First-principles data

r2SCAN meta-GGA gives monoclinic Pb4CuO5 in C2/m an E(lowest non-FM order) − E(FM) of -10.1 meV per magnetic atom.
r2SCAN+U gives rhombohedral NiTcF6 in R-3 an E(lowest non-FM order) − E(FM) of -25 meV per magnetic atom.